{"formula": "a-InGaZnO4 (cooling rate 270 K/ps)", "case": "O atom (bonded to 2 Ga and 1 Zn; to 1 In, 1 Ga and 1 Zn without the defect; 3.92 Å from the defect) at an O vacancy holding one H (charge +1; as H on metal; the missing O was bonded to 1 In, 1 Ga and 2 Zn; nearest metals Zn at 1.6 Å, In at 2.2 Å, Zn at 2.6 Å, Ga at 3.1 Å and In at 3.4 Å)", "xc": "LAK on r²SCAN geometries", "remark": "such values missed their lab check; a learned potential made the glass; includes a lasting rearrangement of the glass", "C_Q(¹⁷O) [MHz]": 4.48}
{"formula": "amorphous indium gallium zinc oxide with an atomic ratio of In:Ga:Zn = 1:3:2", "case": "O atom (bonded to 1 In and 2 Ga at 1.79 to 2.12 Å), melt-quench model no. 2, without defects", "xc": "LAK on r²SCAN geometries", "remark": "such values missed their lab check; a learned potential made the glass", "C_Q(¹⁷O) [MHz]": 4.73}
{"formula": "amorphous In-Ga-Zn oxide (In:Ga:Zn = 2:1:2)", "case": "O atom (bonded to 1 In, 1 Ga and 1 Zn; 2.95 Å from the defect) at interstitial H (charge -1; as H on metal; nearest metals Zn at 1.6 Å, In at 2.0 Å, Zn at 2.8 Å, Zn at 3.5 Å and Zn at 3.6 Å)", "xc": "HSE06 on r²SCAN geometries", "remark": "such values missed their lab check; a learned potential made the glass; usually not the lowest form at this charge", "C_Q(¹⁷O) [MHz]": 5.43}
{"formula": "amorphous indium gallium zinc oxide with an atomic ratio of In:Ga:Zn = 5:1:6", "case": "O atom (bonded to 1 In and 3 Zn; 2.74 Å from the defect) at interstitial H (charge -1; as a hydroxyl; nearest metals Zn at 2.4 Å, Zn at 2.5 Å, Zn at 2.5 Å, Ga at 2.7 Å and In at 2.8 Å)", "xc": "LAK on r²SCAN geometries", "remark": "such values missed their lab check; a learned potential made the glass; it may ionize in a larger cell; metals trap two of the electrons, and in HSE06 such forms are almost never as stable as charge +1; includes a lasting rearrangement of the glass", "C_Q(¹⁷O) [MHz]": -2.13}
{"formula": "amorphous indium gallium zinc oxide with an atomic ratio of In:Ga:Zn = 2:2:1", "case": "O atom (bonded to 2 In and 1 Ga at 1.87 to 2.15 Å), melt-quench model no. 2, without defects", "xc": "LAK on r²SCAN geometries", "remark": "such values missed their lab check; a learned potential made the glass", "C_Q(¹⁷O) [MHz]": 5.73}
{"formula": "amorphous In-Ga oxide (In:Ga = 1:1)", "case": "O atom (bonded to 1 In and 2 Ga at 1.86 to 2.09 Å), defect-free, quenched sample 3", "xc": "r²SCAN with semicore states", "remark": "such values missed their lab check; a learned potential made the glass; the sign means little, as η is near 1", "C_Q(¹⁷O) [MHz]": -3.93}
{"formula": "amorphous In-Ga-Zn oxide (In:Ga:Zn = 2:1:1)", "case": "O atom (bonded to 3 In at 2.11 to 2.21 Å), defect-free, quenched sample 7", "xc": "HSE06 on r²SCAN geometries", "remark": "such values missed their lab check; a learned potential made the glass", "C_Q(¹⁷O) [MHz]": 6.23}
{"formula": "amorphous indium gallium zinc oxide with an atomic ratio of In:Ga:Zn = 4:1:1", "case": "O atom (bonded to 3 In and 1 Zn; 2.57 Å from the defect) at interstitial H (charge -1; as H on metal; nearest metals In at 1.8 Å, In at 2.0 Å, In at 2.9 Å, In at 3.0 Å and Ga at 3.0 Å)", "xc": "HSE06 on r²SCAN geometries", "remark": "such values missed their lab check; a learned potential made the glass; usually not the lowest form at this charge", "C_Q(¹⁷O) [MHz]": 2.96}